Computed values

Ru(0001), with a quarter layer of O in hcp hollows (2×2), Mo atom (bonded to 4 N, and to O and Ru of the surface) of intact adsorbed Mo(NMe2)4, coverage 0.99 per nm² by r²SCAN ΔSCF on r²SCAN+rVV10 geometries (remark: its lab check passed, but had no case like this; partly dissociated, with a bond stretched by over 18%; its calibration, in a metal, may not carry over; less sure for a transition metal in a compound) → Mo 3d5/2 core-level binding energy relative to EF (calibrated against one experimental peak) 229.00 eV
gallium-doped tetragonal Hf0.5Zr0.5O2 (space group P42/nmc) with Ga on 6.25% of its cation sites and compensating vacancies on 1.56% of its O sites, coherent with the (111) plane of the polar phase at 0% biaxial strain, in its own most stable orientation, one SQS supercell (Hf15Zr15Ga2O63) by GGA-PBEsol (remark: not checked against measurements; the tetragonal cell is distorted, and is tetragonal only on average) → mean electronic dielectric constant 5.28
gaseous GeHBr2, name: dibromogermyl radical by ωB97X-D3(BJ) → zero-point vibrational energy 0.250 eV
gas-phase dissociation ZnEt(CF3) → ZnEt + CF3 by ωB97M-V//ωB97X-D3(BJ) (remark: not checked against measurements) → BDE at 0 K 3.24 eV